Computed values

H interstitial near the amorphous HfO$_{2}$/amorphous In$_{3}$GaZn$_{2}$O$_{8}$ interface, site in a-In$_{3}$GaZn$_{2}$O$_{8}$ at 6.3 Å from interface no. 1, bound to 1 O in the +1 state and to 2 In in the -1 state | HISS (remark: one site in one model; shallow levels aren't counted) | lowest-formation-energy charge state across the whole amorphous In$_{3}$GaZn$_{2}$O$_{8}$ band gap 1 e
oxygen vacancy (V_O) close to the interface between amorphous Al$_{2}$O$_{3}$ and amorphous In$_{3}$GaZn$_{2}$O$_{8}$, interface 1, depth 3.3 Å into a-Al$_{2}$O$_{3}$, 4 aluminum neighbors | TASK (remark: one site in one model; shallow levels aren't counted; a lower structure may be missing) | lowest-formation-energy charge state across the whole amorphous In$_{3}$GaZn$_{2}$O$_{8}$ band gap 2 e